At the r²SCAN+rVV10 level, Gd₂Ni₃Si (No. 194) shows a theoretical density of 9.29 g/cc, a ΔE vs. competing phases of 16 meV/atom, a crystal binding energy relative to isolated atoms of 5.24 eV per atom and a D(EF) of 0.54 per eV per atom. When CdAl2Te4 (I-4) is measured, the density is 5.1 g/cm³ (defect chalcopyrite, structure assignment uncertain). According to DFT-r2SCAN, defect chalcopyrite CdAl₂Te₄ has a theoretical density of 4.86 g/cc, a ΔE vs. competing phases of -22 meV/atom and a crystal binding energy relative to isolated atoms of 3.06 eV per atom. At the r²SCAN+U+rVV10 level, K₃Mn₂F₇ (No. 139) shows a theoretical density of 3.22 g/cc and a ΔE vs. competing phases of 2 meV/atom. At the r²SCAN+U level, Sr2GeO4 (I4/mmm) shows a theoretical density of 5.70 g/cc and a ΔE vs. competing phases of 75 meV/atom. According to DFT-r2SCAN, Nb₃Fe₈Pt (No. 160) has a theoretical density of 9.55 g/cc, a ΔE vs. competing phases of 51 meV/atom, a crystal binding energy relative to isolated atoms of 5.29 eV per atom and a D(EF) of 0.93 per eV per atom. At the r²SCAN+rVV10 level, Ag2SiTe2Se (Imm2) shows a theoretical density of 5.75 g/cc, a ΔE vs. competing phases of 109 meV/atom, a crystal binding energy relative to isolated atoms of 3.22 eV per atom and a D(EF) of 0.17 per eV per atom. As measured, Nd2Hf2O7 (Fd-3m) has a density of 8.38 g/cm³. At the DFT-HSE06 level, Nd2Hf2O7 (Fd-3m) shows a theoretical density of 8.30 g/cc and a ΔE vs. competing phases of -60 meV/atom. According to r²SCAN+rVV10, AuInI₄ (No. 82) has a theoretical density of 5.83 g/cc, a ΔE vs. competing phases of 55 meV/atom and a crystal binding energy relative to isolated atoms of 2.41 eV per atom. According to DFT-r2SCAN, SrCa₃Cu (No. 11) has a theoretical density of 2.32 g/cc, a ΔE vs. competing phases of 50 meV/atom, a crystal binding energy relative to isolated atoms of 2.39 eV per atom and a D(EF) of 0.93 per eV per atom. At the DFT-r2SCAN level, Ni₉Pt₂Sb (No. 164) shows a theoretical density of 11.87 g/cc, a ΔE vs. competing phases of 34 meV/atom, a crystal binding energy relative to isolated atoms of 4.73 eV per atom and a D(EF) of 0.96 per eV per atom. According to DFT-r2SCAN, MnGe2Se4 (Ama2) has a theoretical density of 4.85 g/cc, a ΔE vs. competing phases of 135 meV/atom and a crystal binding energy relative to isolated atoms of 3.35 eV per atom. At the r²SCAN+rVV10 level, HgGeSe (No. 11) shows a theoretical density of 7.65 g/cc, a ΔE vs. competing phases of 75 meV/atom, a crystal binding energy relative to isolated atoms of 2.58 eV per atom and a D(EF) of 0.04 per eV per atom.